DFT results

formula; case; theory; remark; charge state of lowest formation energy with E_F at the silicon valence band edge [e]; stable charge q with the Fermi energy at the bottom of the Si conduction band [e]
a Si vacancy near the interface of SiO2 on Si(001) (model 3); 4.8 Å into the Si from interface 2, at a site bonded to 4 Si; r²SCAN; "one site in one model; shallow levels aren't counted; a nearby site is lower; a lower state of another sort isn't counted; the defect moves or rebonds away from this site"; 0.00; -1